1. carbon(10-11) slab [#148], 7.1 Å film with H-terminated surfaces: HSE06@PBE ionization energy 4.8 eV
2. bismuth phosphate(001) slab [#63], 10.8 Å thin film: WC ionization energy 7.2 eV
3. cubic BAs [F-43m], (110) surface, 15.3 Å film: PBE+D3(BJ) ionization energy 5.1 eV
4. KNaTe(001) slab [#62], 4.6 Å thin film: DFT (LDA) ionization energy 3.5 eV
5. Li2Sr2CTe(100) slab [#31], 8.2 Å thin film: PBE+D3(BJ) ionization energy 1.6 eV
6. InGaAs2(11-20) slab [#156], 4.2 Å thin film: DFT-PBE ionization energy 5.4 eV
7. In4Se3S [#8], two-dimensional (2D) nanosheet, 1L nanosheet: DFT (LDA) ionization energy 6.2 eV
8. LaTi2TaO8(100) slab [#119], 3.5 Å thin film: PW91 ionization energy 6.9 eV
9. MoSSe [#164], two-dimensional (2D) nanosheet, 2-layer: LDA+SOC ionization energy 6.0 eV
10. Ga2NAs(11-20) slab [#160], 7.2 Å thin film: PBE+D3(BJ) ionization energy 4.9 eV
11. MgZnSSe(11-20) slab [#156], 16.1 Å thin film: DFT-PBE ionization energy 6.0 eV
12. Bi2Sb2TeSe5, two-dimensional (2D) nanosheet: DFT-HSE06 ionization energy 6.0 eV